Calculated properties

transition-state theory on rev-vdW-DF2//r2SCAN+rVV10 predicts that tricarbonyl(cycloheptatriene)molybdenum adsorbed on a full inhibitor layer of trimethoxy(propyl)silane (bound by Si(nPr)(OMe)3 → SiC5H13O2* + CH2O* + ½ H2; 2.0 per nm²) on clean tungsten (110) surface (surface cell area 1.48 nm², p = 10 Pa) (remark: not checked against measurements; with estimated vibrations) has a log10 θeq of the intact molecule at 250 °C, neglecting reactions of -7.4.
transition-state theory on optB88-vdW//r2SCAN+rVV10 gives H2O adsorbed on a full inhibitor layer of ethanol (bound by EtOH + OH* → C2H5O* + H2O; 3.4 per nm²) on a-SiO2 with an OH site density of 4.1 sites/nm² (surface cell area 1.45 nm², p = 10 Pa) (remark: r2SCAN+rVV10 missed its lab check on layers' densities and losses; one patch of a glass that a learned potential made; the slab has a lower form) a log10 θeq of the intact molecule at 250 °C, neglecting reactions of -6.9.
transition-state theory on r2SCAN+rVV10 predicts that (cyclopentadienyl)tris(dimethylamido)hafnium adsorbed on a full inhibitor layer of N,N-dimethylaniline (bound by PhNMe2 → C8H10N* + ½ H2; 1.9 per nm²), less one molecule per cell, on clean ruthenium (0001) surface (surface cell area 1.57 nm², p = 10 Pa) (remark: not checked against measurements; with estimated vibrations) has a log10 θeq of the intact molecule at 250 °C, neglecting reactions of -2.5.
transition-state theory on ωB97M-V//r2SCAN+rVV10 predicts that tricarbonyl(trimethylenemethane)ruthenium adsorbed on a full inhibitor layer of butyltrihydroxysilane (bound by Si(nBu)(OH)3 + NH2* → SiC4H11O3* + NH3; 3.4 per nm²), less one molecule per cell, on amorphous Si3N4 with 4.3 NH2 and 4.3 NH per nm² (1.16 nm² cell, gas at 10 Pa) (remark: not checked against measurements; one patch of a glass that a learned potential made; the reference layer relaxed to a lower form; the slab has a lower form; with estimated vibrations) has a log10 θeq of the intact molecule at 250 °C, neglecting reactions of -6.8.
transition-state theory on optB88-vdW//r2SCAN+rVV10 predicts that tricarbonyl(trimethylenemethane)ruthenium adsorbed on a full inhibitor layer of aniline (bound by aniline → C6H6N* + ½ H2; 5.4 per nm²) on clean copper (111) surface (surface cell area 1.48 nm², p = 10 Pa) (remark: not checked against measurements; with estimated vibrations) has a log10 θeq of the intact molecule at 250 °C, neglecting reactions of -10.0.